| Crystal | Symmetry | Case | Functional | Remark | Result |
|---|---|---|---|---|---|
| AlOsFeV | F-43m | - | r²SCAN | - | elastic shear modulus 150 GPa; E-modulus 378 GPa |
| Ga4Cu3Se8 | Pm | - | r²SCAN+rVV10 | - | crystallographic density Dx 5.49 g/cm^3; energy above the lowest-energy combination of other phases 13 meV/atom; E_coh 3.63 eV atom⁻¹; DOS at EF 0.40 per eV per atom |
| Ni3Ce3Sb4 | I-43d | - | r²SCAN | - | volume per atom 21.4 Å3/atom |
| CuSiAsS | Pmn21 | interstitial H | the study of a defect (r²SCAN, against HSE06's band edges) | - | defect formation energy for a midgap Fermi level, minimized over the allowed atomic chemical potentials 1.65 eV |
| Y2CaTe4 | R-3m | - | DD-RSH-CAM with spin-orbit coupling | - | calculated energy gap 1.70 eV |
| Be4CdPo3Te2 | Imm2 | - | r²SCAN | - | B0 49 GPa |
| YIn(BO3)2 | R-3 | - | HSE | - | magnetic moment 0.00 Bohr magnetons per atom |
| Pt4RuNi5 | Cmmm | - | r²SCAN | - | magnetic moment 0.81 Bohr magnetons per atom |
| GaHgO2 | C2/m | - | r²SCANh | - | ΔEf -1.39 eV atom⁻¹ |
| V2MgRb2Cs4PoO8 | P-3m1 | - | r²SCAN | - | volume per atom 26.2 Å3/atom |
| RaSr2O6 | C2/c | - | derived from HSE06, and from the study of self-trapping (r²SCAN, with the carrier's self-interaction removed), with any spin-orbit correction | - | calculated Eg (incl. any SOC shift) − STH level depth 1.99 eV |
| Li2AgSb | F-43m | - | HSE06 with spin-orbit coupling | - | minimum direct gap minus fundamental gap from HSE06 with spin-orbit coupling 0.06 eV; spin–orbit lowering of the HSE06 gap Eg 0.19 eV |
| Hf26B | Im-3m | - | a learned potential, harmonic, on a structure that the potential relaxed and DFT didn't | - | frequency of the softest zone-centre optic mode with a machine-learning interatomic potential (negative when imaginary) -90 cm-1; highest Γ-point phonon frequency without LO-TO splitting (machine-learning potential) 323 cm-1; lowest phonon frequency at cell-doubling wavevectors from a machine-learning potential (negative if imaginary) -80 cm-1; largest imaginary phonon frequency from a machine-learning potential (given as negative, 0 if none) -90 cm-1; MLIP maximum phonon frequency 324 cm-1 |
| β-NaFeO2-type lithium iron(III) oxide | - | - | HSE | - | volume per atom 11.1 Å3/atom |
| Mo2O5 | Pmmn | - | r²SCAN+U | - | crystallographic density Dx 4.69 g/cm^3 |
| (01-12) Ru2Sr3O9 surface | R-3m | - | r²SCAN | - | surface energy γ 0.68 J m⁻² |
| Ti9Hf2SbO24 | P2 | - | HSE | - | ΔEf -3.07 eV atom⁻¹ |
| zirconium silicon selenide | P4/nmm | - | r²SCAN+rVV10 | - | average surface energy γ_avg of the Wulff particle 0.80 J m⁻²; surface area fraction of the dominant form on the equilibrium crystal shape 65 %; particle flatness (Wulff model) 3.86; elongation of the Wulff polyhedron 1; Wulff crystal sphericity 0.69; formation energy of a 5-nanometer particle -1.076 eV atom⁻¹ |
| RuHf15O32 | P1 | - | HSE | - | calculated energy gap 2.30 eV |
| Na8GdGa6Ge5O24(CH4)(BH4) | P2 | - | HSE | - | calculated smallest direct gap 4.48 eV |
| CsCl-type rubidium bromide | Pm-3m | face: (1 0 0) | r²SCAN+rVV10 | - | (100) surface energy (lowest-energy termination) 0.40 J m⁻² |
| (011) Bi4IrMn surface | P21212 | - | r²SCAN+rVV10 | perhaps lowered by a distortion | surface energy γ 0.79 J m⁻² |
| La2TiVO6 | P21/c | (11-3) surface | r²SCAN+U | - | surface energy γ 1.29 J m⁻² |
| (10-10) Pb2Zr surface | P6222 | - | r²SCAN | - | workfunction 3.79 eV |
| (010) Ga6SbIO14F2 surface | C2/m | - | band alignment in G0W0 (on r²SCAN's bands) | - | G0W0 ionization potential 9.57 eV; EA (G0W0, most stable surface) 6.88 eV |
| Sr2PdC6H3 | P-3c1 | - | r²SCAN+rVV10 | - | ΔEf -0.15 eV atom⁻¹ |
| HgPt2Fe | P4/mmm | - | r²SCAN | - | magnetic moment 0.00 Bohr magnetons per atom |
| Zr2Y2N3 | C2/m | - | r²SCAN | - | ΔEf -1.67 eV atom⁻¹ |
| AlBa2HF6 | Pnma | - | r²SCAN+rVV10 | - | ΔEf -3.55 eV atom⁻¹ |
| Na2LuBiTe4 | P2/c | (10-1) surface | r²SCAN+rVV10 | - | ionization potential 5.06 eV |
| Co3CdN | Pm-3m | - | r²SCAN | - | max. atomic moment 1.26 μ_B; μ_0M_s 0.79 T; magnitude of the spin polarisation P at the Fermi energy 49 %; lowest energy among non-FM spin configurations, referenced to FM 47 meV per magnetic atom |
| (0001) Zr14N15 surface | P-3m1 | - | r²SCAN | on (0001), O next to Zr, H to N | DFT-r2SCAN energy of side-by-side H2O dissociation products -1.32 eV |